Computed values

crystal	symmetry	system	theory	result
orthorhombic PtRu₅	Pmmn	-0.75% (001) biaxial strain	MACE-MPA-0 (machine-learned potential)	E(ε) − E(0) 3.483 meV/atom; average in-plane normal stress (+ tensile, − compressive) -5.368 GPa
Tl2MnCoBr6	P-3m1	+1.5% biaxial strain in the (0001) plane	PET-OMat-S (machine-learned potential)	E(ε) − E(0) 1.220 meV/atom; average in-plane normal stress (+ tensile, − compressive) 0.400 GPa
tin disulfide	-	2D sheet, under an in-plane biaxial strain of +1.5%	PBEsol	E(ε) − E(0) 4.639 meV/atom; average in-plane stress (tensile positive) 1.298 N/m
tetragonal Ge₂CO₂	I-4m2	+1% biaxial (001) strain at constant perpendicular cell length	PBE+D3(BJ)	E(ε) − E(0) 2.107 meV/atom; average in-plane normal stress (+ tensile, − compressive) 3.045 GPa
monoclinic Ga₆AsSb₅	Cm	+1% biaxial (001) strain at constant perpendicular cell length	r²SCAN	E(ε) − E(0) 2.168 meV/atom; average in-plane normal stress (+ tensile, − compressive) 1.301 GPa
trigonal MoSiC₂	P3m1	-1.5% uniaxial deformation along [0001]	PET-OMat-S (machine-learned potential)	E(ε) − E(0) 2.969 meV/atom; stress along the uniaxial loading direction (positive for tension) -5.191 GPa
monoclinic VNb₅N₃	Cm	-0.75% (001) biaxial strain	PET-MAD-S 1.6 (machine-learned potential)	E(ε) − E(0) 1.272 meV/atom; average in-plane normal stress (+ tensile, − compressive) -2.121 GPa
hcp copper	P6₃/mmc	+2% (11-20) biaxial strain	MACE-MPA-0 (machine-learned potential)	E(ε) − E(0) 6.151 meV/atom; average in-plane normal stress (+ tensile, − compressive) 4.107 GPa
Sn2GeTe3	P-3m1	+0.8% biaxial strain in the (10-10) plane	PBEsol	E(ε) − E(0) 0.930 meV/atom; average in-plane normal stress (+ tensile, − compressive) 0.712 GPa
trigonal Zn₈S₅Se₃	P3m1	+3% (0001) biaxial strain	Stillinger-Weber (force field)	E(ε) − E(0) 15.44 meV/atom; average in-plane normal stress (+ tensile, − compressive) 3.920 GPa
trigonal W₄S₅Te₃	P3m1	+1% uniaxial deformation along [1-100]	PBE+D3(BJ)	E(ε) − E(0) 0.727 meV/atom; stress along the uniaxial loading direction (positive for tension) 1.635 GPa
orthorhombic Ni₆CoMn	Pmm2	+4.5% uniaxial deformation along [001]	MEAM (force field)	E(ε) − E(0) 14.93 meV/atom; stress along the uniaxial loading direction (positive for tension) 9.231 GPa